compound  symmetry  functional  states at the Fermi level [per eV per atom]
CuPd$_{14}$Hf  P4/mmm  DFT (r2SCAN)  1.03
CuPt$_{9}$Pd$_{2}$  P4/mmm  DFT (r2SCAN)  1.43
ordered Ta$_{0.1}$Nb$_{0.9}$  P4/mmm  DFT (r2SCAN)  1.38
Mn2Fe5Al  I4/mmm  DFT (r2SCAN)  0.40
Au$_{4}$Ag$_{4}$Sr$_{3}$  Immm  DFT (r2SCAN)  0.32
ZnAu$_{4}$  I4/m  DFT (r2SCAN)  0.27
Sn$_{2}$AuAs$_{3}$  Cc  r2SCAN+rVV10  0.075
Al$_{2}$Ag$_{2}$Y  P4/nmm  DFT (r2SCAN)  0.46